| compound | case | functional | remark | C_Q (e²qQ/h) of ⁶⁷Zn [MHz] | asymmetry ηQ of the quadrupole coupling tensor |
|---|---|---|---|---|---|
| amorphous InGaZnO4 with a low mass density of 5.24 g cm⁻³ | Zn atom (bonded to 4 O; 3.94 Å from the defect) at an O vacancy (charge +2; the missing O was bonded to 2 Ga and 2 Zn; nearest metals Zn at 1.8 Å, Zn at 2.5 Å, Ga at 2.5 Å, Ga at 2.6 Å and Zn at 3.5 Å) | r²SCAN | such values missed their lab check; a learned potential made the glass; includes a lasting rearrangement of the glass; the sign means little, as η is near 1 | 19.7 | 0.94 |